Simulation summary

We ran r2SCAN, of the electrons alone, at long wavelengths on Bi1 O4 Pa1 (space group I4₁/amd, No. 141) and found that its refractive index is 2.530 and its birefringence is 0.044.
When Cd1 I1 Sb1 Se2 (space group C2/m, No. 12) is calculated with r2SCAN, of the electrons alone, at long wavelengths, the refractive index is 3.018 and the birefringence is 0.684.
When zircon-type holmium vanadate is calculated with r2SCAN, of the electrons alone, at long wavelengths, the refractive index is 2.000 and the birefringence is 0.190.
When AgPbMgF5 (space group C2/c) is calculated with r2SCAN, of the electrons alone, at long wavelengths, the refractive index is 1.757 and the birefringence is 0.051.